{"compound": "an O vacancy in amorphous In-Zn oxide (In:Zn = 1:3)", "system": "153-atom sample no. 7, Fermi level at the conduction band minimum, against ½O2", "method": "r²SCAN", "remark": "a learned potential made the glass; not checked against measurements; the neutral vacancy may ionise in a larger cell", "formation energy at the most stable site in charge state 0 [eV]": 2.13}